Q: What does LAK on r2SCAN geometries give for an O atom (bonded to 1 Ga and 2 Zn; to 1 In, 1 Ga and 2 Zn without the defect; 3.56 Å from the defect) at an O vacancy holding one H (charge -1; as H on metal; the missing O was bonded to 2 In, 1 Ga and 1 Zn; nearest metals Zn at 1.7 Å, Ga at 1.7 Å, In at 2.0 Å, In at 2.3 Å and Zn at 3.2 Å) in melt-quenched amorphous InGaZnO$_{4}$ (quench rate 3 K/ps) (remark: such values missed their lab check; a learned potential made the glass; it may ionize in a larger cell; metals trap two of the electrons, and in HSE06 such forms are almost never as stable as charge +1)?
A: The C_Q (e²qQ/h) of ¹⁷O is 3.52 MHz.

Task: estimate the transition-state theory on ωB97M-V//r2SCAN+rVV10 result for tricarbonyl(2,3-dimethylbutadiene)ruthenium adsorbed on SiOCH, modeled as methylated amorphous SiO$_{2}$ with 2.8 Si-CH$_{3}$ and 1.4 OH per nm² (1.45 nm² cell) (remark: not checked against measurements; one patch of a glass that a learned potential made; the slab may have a lower form).
Answer: lg(k$_{des}$/s⁻¹), molecular desorption, T = 150 °C 11.3 and lg(k$_{des}$/s⁻¹), molecular desorption, T = 250 °C 12.7

Task: estimate the optB88-vdW//rev-vdW-DF2 result for CHCHC on Ru(0001) (remark: the same calculation in rev-vdW-DF2 missed its lab check).
Answer: formation energy referenced to gas-phase CH$_{4}$ and H$_{2}$ 2.69 eV

Task: estimate the ωB97M-V//r2SCAN+rVV10 result for the reaction O-H* + HfCp2Cl2 → O-Hf(C5H5)Cl2* + CpH (HfCp2Cl2 = dichlorobis(cyclopentadienyl)hafnium) on non-crystalline HfO$_{2}$ with 6.7 surface OH groups per square nanometer (1.19 nm² cell) (remark: r2SCAN+rVV10 missed its lab check on barriers; one patch of a glass that a learned potential made).
Answer: surface reaction barrier starting from the adsorbed state 0.85 eV and saddle-point energy relative to the isolated reactants -0.66 eV

Q: What does r2SCAN+rVV10 give for a gain peak (mostly the Ge-H stretch of GeH bonded to Ge and two Si) in the infrared difference spectrum (after less before, reacting groups only, field normal to the surface, 20 cm-1 line width) of the step SiH2Cl2(g) → SiHCl2* + H* (at the two atoms of one dimer (bare Ge and bare Ge)) on adsorbate-free Si(001)-(2x1) (2.4 nm² cell) (remark: the product may have lower forms)?
A: The harmonic vibrational frequency is 2080 cm-1.

Q: What does transition-state theory on optB88-vdW//r2SCAN+rVV10 give for the reaction [C4H9S]* + Mo(MeCp)(CO)2(NO) → [C4H9S]Mo(MeCp)(CO)(NO)* + CO (Mo(MeCp)(CO)2(NO) = dicarbonyl(methylcyclopentadienyl)(nitrosyl)molybdenum) at a full inhibitor layer of butanethiol (bound by BuSH → C4H9S* + ½ H2; 5.9 per nm²) on bare (110) face of molybdenum (1.54 nm² cell, gas at 10 Pa) (remark: not checked against measurements; from a constrained structure, not a true saddle; the final products' energy is unknown; with estimated vibrations)?
A: The log₁₀ of the net reaction rate per surface site (s⁻¹) at 150 °C, side reactions ignored is -62.9, the log₁₀ of the net reaction rate per surface site (s⁻¹) at 250 °C, side reactions ignored is -51.7 and the log₁₀ of the net reaction rate per surface site (s⁻¹) at 350 °C, side reactions ignored is -44.1.